Computed values

Crystal & Space group & Case & Method & Energy barrier for interstitial hydrogen migration in three dimensions from a machine-learned interatomic potential [eV] \\
\hline
Fe$_{2}$GeO$_{5}$ & P$\bar{1}$ & ion: H, by: interstitial, directions: 3 & a learned potential (on structures that it relaxed and DFT didn't) & 0.987 \\
beta-Al2TiO5 & Cmcm & ion: H, by: interstitial, directions: 3 & a learned potential (on structures that it relaxed and DFT didn't) & 1.767 \\
Gd$_{2}$Mo$_{3}$O$_{12}$ (gadolinium molybdate) & C2/c & ion: H, by: interstitial, directions: 3 & a learned potential (on structures that it relaxed and DFT didn't) & 1.158 \\
LuScTa$_{2}$O$_{8}$ & P2 & ion: H, by: interstitial, directions: 3 & a learned potential (on structures that it relaxed and DFT didn't) & 1.046 \\
AlTaO$_{4}$ (aluminum orthotantalate) & P2/c & ion: H, by: interstitial, directions: 3 & a learned potential (on structures that it relaxed and DFT didn't) & 1.393 \\
natisite-type lithium titanosilicate & - & ion: H, by: interstitial, directions: 3 & a learned potential (on structures that it relaxed and DFT didn't) & 1.445 \\
Nd$_{2}$MgSnO$_{6}$ & P2$_{1}$/c & ion: H, by: interstitial, directions: 3 & a learned potential (on structures that it relaxed and DFT didn't) & 0.60 \\